When Sc5Sb2As2S (Imm2) is calculated with rMS-RPBEl (remark: doubtful: it includes the strain energy of another functional's geometry), the energy of mixing from Sc5As4S and Sc5Sb4S in the Immm structure is 32.79 meV/atom.